[PBEsol] Ir2Sn3 (space group P6_3/mmc, #194): average volume per atom = 20.4 Å³/atom
[r2SCAN] BaAgZn (space group P6_3/mmc, #194), (11-24) surface: electron work function = 2.56 eV
[r2SCAN+rVV10] La16Pd15ZnSb32 (space group I-42m, #121), (112) surface: surface energy per unit area = 0.96 J/m2
[r2SCAN+rVV10] β-NaFeO2-type lithium indium disulfide: heat of formation = -1.13 eV/atom
[r2SCAN] BaGeTeO6 (space group P312, #149): ρ_calc = 5.44 g/cc, energy above the convex hull of competing phases = -55 meV per atom, E_coh per atom = 4.76 eV/atom
[r2SCAN] Ag5Au3S4 (space group P1, #1): heat of formation = -0.11 eV/atom
[r2SCAN+rVV10] In2ZrSe3 (space group P2_1/m, #11), (10-1) surface: ionization potential = 4.75 eV
[BEEF-vdW, on RPBE's structures] η-Nb3Cr3C, (111) surface: energy of adsorption Ead of hydrogen at the BEEF-vdW level = -1.02 eV, energy of adsorption Ead of nitrogen at the BEEF-vdW level = -2.48 eV, BEEF-vdW adsorption energy difference (H minus N) = 1.45 eV
[r2SCAN+rVV10] HgSnBi2 (space group I-42d, #122) (remark: with most of the surface rearranged): degree of elongation of the equilibrium particle shape = 1.03, formation energy of a 5-nanometer particle = 0.255 eV/atom
[r2SCAN+rVV10] LiAgIn2S4 (space group I-4), (102) surface: surface energy per unit area = 0.68 J/m2
[r2SCAN] HfSn2 (space group P6_222, #180), (11-21) surface: electron work function = 4.18 eV
[r2SCAN] Ni7Ir3 (space group C2/m, #12): largest atom-resolved magnetic moment = 0.92 Bohr magnetons, Js = 0.79 T, Fermi-level spin polarization magnitude = 56 %, energy gain of the FM state over the most stable alternative spin configuration = 20 meV per magnetic atom